Calculated properties

Crystal	Case	Functional	Remark	Result
Ge(110), with one H on each top Ge atom	etch step (*Ge)(*GeH)GeF2 + HCl(g) → (*Ge)GeClF2 + *GeH2 (HCl breaking the Ge-Ge chain bond; once the site has reacted with 1 HF), 1.36 nm² cell	transition-state theory on HSE06-D3(BJ)//r2SCAN+rVV10	r2SCAN+rVV10 missed its lab check on barriers	log10 of the rate of passage through the TS in s⁻¹ per free site from the gas-phase reactant at 1 Torr and 25 °C -20.3; log10 of the rate of passage through the TS in s⁻¹ per free site from the gas-phase reactant at 1 Torr and 250 °C -10.4; log10 of the rate of passage through the TS in s⁻¹ per free site from the gas-phase reactant at 1 Torr and 600 °C -5.0; log₁₀ of the surface reaction rate constant k (s⁻¹) from the adsorbed state at 25 °C -15.0; log₁₀ of the surface reaction rate constant k (s⁻¹) from the adsorbed state at 250 °C -3.4; log₁₀ of the surface reaction rate constant k (s⁻¹) from the adsorbed state at 600 °C 2.9
transformation of H2O2 plus Ga(OH)2(NH2)(H2O) into Ga(OH)2(ONH2)(H2O) plus H2O under aqueous conditions	un-ionized molecules at 1 M in pure water, without explicit solvation	ωB97M-V/SMD//B3LYP-D4	checked against only a few measurements	reaction free energy at 25 °C -76.0 kJ/mol; reaction electronic energy -96.3 kJ/mol
amorphous InGaZnO_x (In/Ga/Zn molar ratio 1/1/2)	Ga atom (bonded to 4 O; 3.25 Å from the defect) at an O vacancy holding one H (charge +1; as H on metal; the missing O was bonded to 1 In, 1 Ga and 1 Zn; nearest metals Ga at 1.6 Å, In at 2.1 Å, Zn at 2.4 Å, Zn at 3.2 Å and Zn at 3.3 Å)	HSE06 on r2SCAN geometries	such values missed their lab check; a learned potential made the glass	⁷¹Ga quadrupole coupling constant (C_Q) -19.2 MHz
m-ZrO2 (011) slab in vacuum (P21/c, 8 cation layers)	1 × (O → 2 Cl) per face per cell, cell area 38 Å²	one-shot HSE06 on r2SCAN+rVV10 orbitals and geometries	not checked against measurements	surface energy σ (mean of both faces, relative to the crystal and free HCl and H2O at 0 K) 0.4 J/m²; formation energy relative to bulk monoclinic P21/c and gas-phase HCl and H2O at 0 K 114.0 meV per cation; formation energy of the Cl-substituted slab from the clean slab and HCl with loss of H2O, per O replaced by 2 Cl (negative if favourable) -2.607 eV; IE shift vs. bare film (from bulk E_v, avg. of both faces) 2.45 eV
exit-channel complex of the gas-phase HfF4 + AlCl3 → HfClF3 + AlCl2F ligand exchange	multiplicity: singlet	PW6B95-D3(BJ)//ωB97X-D3(BJ)	not checked against measurements	enthalpy change from the free reactants at 298 K -151.9 kJ/mol
aluminium nitride (AlN)	vacancy–yttrium complex (v_Al–Y_Al), M_tot = 2 μ_B at q = +1, M_tot = 3 μ_B at q = 0, metastable state at q = 0	HSE06	the same atoms are lower as another defect; a lower electronic state was found	ΔQ (+1/0) 2.16 amu^½ Å; largest atomic displacement between the +1 and 0 charge states 0.22 Å
molybdenum (110) surface with adsorbed SiH	supercell area of 1.12 nm²	optB88-vdW//rev-vdW-DF2	-	mean reaction energy per adsorbate for forming the adlayer from SiH4(g) and H2(g), at 0.9 nm⁻² -1.39 eV; mean reaction energy per adsorbate for forming the adlayer from SiH4(g) and H2(g), at 2.7 nm⁻² -1.43 eV; mean reaction energy per adsorbate for forming the adlayer from SiH4(g) and H2(g), at 5.3 nm⁻² -1.42 eV; mean reaction energy per adsorbate for forming the adlayer from SiH4(g) and H2(g), at 8.0 nm⁻² -1.39 eV; mean reaction energy per adsorbate for forming the adlayer from SiH4(g) and H2(g), at 10.7 nm⁻² -1.27 eV; mean reaction energy per adsorbate for forming the adlayer from SiH4(g) and H2(g), at 12.5 nm⁻² -1.10 eV
substitutional F at the O site in amorphous InGaZnO4 quenched at 270 K/ps	O site, original bond lengths Ga–O 1.84 Å, Zn–O 1.98 and 2.15 Å, In–O 2.20 Å	HISS	a learned potential made the glass; not checked against measurements; one site in one model	charge-state transition level (−1/+1) under the CBM -0.12 eV
bixbyite diindium trioxide	missing indium atom (v_In), In site type: 6 × O at mean 2.19 Å, spin polarization 1 μB at q = 0 and 0 μB at q = -1	r2SCAN	one charge is never the lowest (negative U); a lower electronic state was found; the host also self-traps holes; from an extrapolated curve; such barriers missed their lab check, and real ones can be far lower	classical hole trapping barrier from configuration-coordinate potential energy curves, defect charge -1 before capture 0.08 eV
Ru(0001) (clean surface)	reaction HfCl4 → HfCl3* + Cl* at a full inhibitor layer of N,N-dimethylaniline (bound by PhNMe2 → C8H10N* + ½ H2; 1.9 per nm²), less one molecule per cell,, at a gas pressure of 10 Pa, in a 1.57 nm² simulation cell	transition-state theory on r2SCAN+rVV10	not checked against measurements; from a constrained structure, not a true saddle; the product can fall back, so it assumes a further step that takes 1 s; with estimated vibrations	log10 of the site-normalized net reaction rate in s⁻¹ at 150 °C, with competing channels neglected -0.7; log10 of the site-normalized net reaction rate in s⁻¹ at 250 °C, with competing channels neglected -0.5; log10 of the site-normalized net reaction rate in s⁻¹ at 350 °C, with competing channels neglected -0.3
Σ99 (557)[1-10] symmetric tilt grain boundary in diamond-cubic Si	-	r2SCAN	a lower structure may exist; may depend on the cell's size	r_void,max (void center to nearest nucleus) 2.87 Å
Si in place of one Pt atom 1.0 Å below the Si-terminated PtSi(011) surface	axes b < a < c, Si relaxes off the site	BEEF-vdW on rescaled rev-vdW-DF2 geometries	the same calculation in rev-vdW-DF2 missed its lab check on pure metals	ΔE_sub (Si from Si(s), Pt to Pt(s)) 2.20 eV; E_seg (vs. equivalent site 4.0 Å deep, negative when this site is preferred) -0.50 eV